Computed values

- ordered GaSe0.5S0.5, two-dimensional crystal, two monolayers stacked with a 180° twist, sulfur above gallium: PBE+D3(BJ) unit cell dimension a 3.679 Å, ⟨dNN⟩ 2.409 Å, separation of the outermost nuclei along the surface normal 12.60 Å, centre-to-centre interlayer spacing 7.879 Å
- MoReS2Se2 (Cm): PBE+D3(BJ) unit cell dimension a 12.50 Å, cell length b 3.171 Å, lattice parameter c 5.559 Å, volumetric mass density 7.690 g/cm³, ⟨dNN⟩ 2.428 Å, conventional unit cell angle β 98.73 deg